First-principles data

With rev-vdW-DF2, we obtain for SiH4 adsorbed on Ni/Si-terminated NiSi(111) precovered with 0.6 iPr-dad per nm² (1.54 nm² cell, iPr-dad: 1,4-diisopropyl-1,4-diazabutadiene) (remark: this method missed its lab check on clean surfaces; the clean surface's cell may differ in width) an adsorption energy penalty vs. the clean surface (positive = weaker binding) of -0.01 eV.
With B2GP-PLYP-D3(BJ)//ωB97X-D3(BJ), we obtain for ion-pair production in the gas phase (e + VCl2 → VCl⁺ + Cl⁻ + e) (remark: not checked against measurements) a thermodynamic energy threshold E_thr at 0 K of 8.65 eV.
With r2SCAN meta-GGA, we obtain for the vacancy-Mg pair (VN–MgSi) in beta-silicon nitride (P63/m) (3-coordinate N site, mean N–Si bond length 1.73 Å, spin-only moments 0 μB (charge +1) and 1 μB (charge 0)) (remark: a lower electronic state was found; one charge is never the lowest (negative U); the carrier changes its orbital on the way; such barriers missed their lab check, and real ones can be far lower) a Marcus barrier for conduction-band electron capture by the +1 charge state of 0.73 eV, a classical hole-capture energy barrier from the crossing of the configuration-coordinate curves, initial charge 0 of 0.10 eV and a ΔEb for h⁺ capture (Marcus), initial charge state 0 of 0.11 eV.
With r2SCAN meta-GGA, we obtain for C substituting for Si at the coincidence interface of B20 CoSi(001) with Ti-terminated TiN(111) (substituting on the most compressed Si site, one solute atom per 1.15 nm², matched at 6:15 surface cells, rotated by 0°, TiN strained by 1.5% and -2.4%) (remark: not checked against measurements; an idealized interface, with no sites tried inside the TiN; may not be fully relaxed; the host has moments that may be an artifact; the interface was relaxed in a higher electronic state) a ΔE_seg from a substitutional site in bulk CoSi (negative = attractive) of -0.77 eV.